SevenNet-0 (machine-learned potential) predicts that Ga substituting for Si in Zn2SiO4-V (Imma) (1 in 4) has a substitution energy of 3.64 eV.
r²SCAN predicts that Cl_Se (next to 1 Ge, 3 Li and 2 Zr) in Li2GeZrSe4 (P2/m) (1 out of 16) has a substitution energy of -0.35 eV.
WC gives N_O (site 4 of 4) in ordered Sr0.5Ca0.5SnO3 (Pmn21) (1 out of 24) (remark: doubtful: it includes the strain energy of another functional's geometry) a substitution energy of 4.75 eV.
GGA-PBEsol gives Sn_Ga in ordered In0.5Ga0.5P0.75As0.25 (Fmm2) (1 out of 8) (remark: doubtful) a substitution energy of 1.23 eV.
OFR2 predicts that Be_S (site 1 of 2) in S (P32) (1 out of 27) (remark: doubtful: it includes the strain energy of another functional's geometry) has a substitution energy of -0.08 eV.
SCAN+rVV10 gives Ga substituting for Nb in InNbO4 (P2/c) (1 in 4) (remark: doubtful: it includes the strain energy of another functional's geometry) a substitution energy of 7.96 eV.
LDA+SOC gives In_Si in HfPdSi (Pnma) (1 out of 8) a substitution energy of 2.27 eV.
HSE gives Re_Ga (site 2 of 2) in CaGa4O7 (C2/c) (1 out of 8) (remark: doubtful) a substitution energy of 4.79 eV.
r²SCAN+D3(BJ)-ATM gives Sb substituting for Te in MgTe2 (Pnnm) (1 in 32) (remark: doubtful: it includes the strain energy of another functional's geometry) a substitution energy of 1.31 eV.
GGA-PBEsol predicts that Ga_Se in YSeO3F (P21/c) (1 out of 4) has a substitution energy of 0.79 eV.
r²SCAN predicts that B substituting for C in rock-salt ZrC (Fm-3m) (1 in 16) has a substitution energy of 1.30 eV.
GGA-PBEsol predicts that Bi_Pb (site 2 of 3) in Pb3CdSnTe5 (Cm) (1 out of 9) has a substitution energy of 0.70 eV.
MACE-MPA-0+D3(BJ) (machine-learned potential) predicts that Sn substituting for In (site 1 of 2) in In4GaAlAs6 (C222) (1 in 8) has a substitution energy of 0.59 eV.
r²SCAN gives Ca substituting for Ba in BaIrCu (C2/m) (1 in 12) a substitution energy of -0.12 eV.
r²SCAN gives B_Sn in chalcopyrite ZnSnP2 (I-42d) (1 out of 10) a substitution energy of 1.28 eV.
optB88-vdW predicts that S_O in Lu2O3 (R-3c) (1 out of 18) (remark: doubtful: it includes the strain energy of another functional's geometry) has a substitution energy of 3.57 eV.
MACE-MPA-0 (machine-learned potential) predicts that Pd substituting for Rh (8-fold site) in ScRh4Ga3 (R-3m) (1 in 16) has a substitution energy of 0.37 eV.
HSE gives Zn_Co (6-fold site) in Co2Al5 (P63/mmc) (1 out of 8) (remark: doubtful: it includes the strain energy of another functional's geometry) a substitution energy of 2.57 eV.
GGA-PBEsol predicts that W_Mo in Mo6GaSi (Pm-3) (1 out of 24) has a substitution energy of 0.31 eV.
DFT-LDA gives In_Si in Co2AlSi2 (P-3m1) (1 out of 18) (remark: doubtful: it includes the strain energy of another functional's geometry) a substitution energy of 1.87 eV.
OFR2 predicts that Sn substituting for P (next to 4 Ga) in Ga4Al2N3P3 (P2) (1 in 6) has a substitution energy of 2.81 eV.
GGA-PBEsol gives Al substituting for Mn in LiMnPO4 (Cmcm) (1 in 4) (remark: not the ground state) a substitution energy of -1.22 eV.
SCAN+rVV10 gives Se_P (site 3 of 10) in SrSi7P10 (P1) (1 out of 20) (remark: doubtful: it includes the strain energy of another functional's geometry) a substitution energy of 0.77 eV.
GGA-PBEsol predicts that Ca_Y in YVOSe2 (C2/m) (1 out of 6) has a substitution energy of 0.84 eV.
SG4 predicts that Zn substituting for Ga (site 6 of 6) in Ga6AlP2As5 (Cm) (1 in 12) (remark: doubtful: it includes the strain energy of another functional's geometry) has a substitution energy of 0.84 eV.
r²SCAN gives As_S in ordered Na0.5Li0.5HS (C2) (1 out of 8) a substitution energy of 2.73 eV.
SOGGA gives Ti_Sc in ScNi2Ag (P4/mmm) (1 out of 8) (remark: doubtful: it includes the strain energy of another functional's geometry) a substitution energy of 0.79 eV.
r²SCAN-L gives In_Al in Y2Cu4AlGe3 (P-4m2) (1 out of 4) (remark: doubtful: it includes the strain energy of another functional's geometry) a substitution energy of 0.71 eV.
HSE gives As_S in SrLa2S2F4 (I4/mmm) (1 out of 8) a substitution energy of 3.35 eV.
r²SCAN predicts that Pt substituting for Rh (9-fold site) in Rh2Al5 (P63/mmc) (1 in 8) has a substitution energy of 0.06 eV.
r²SCAN predicts that K_Ba in Ba2ZnAl7 (P-4m2) (1 out of 8) (remark: doubtful) has a substitution energy of 1.70 eV.
r²SCAN gives Au_Ru (next to 7 Al, 6 Ru and 1 Ta) in TaRu6Al5 (C2/m) (1 out of 18) a substitution energy of -0.01 eV.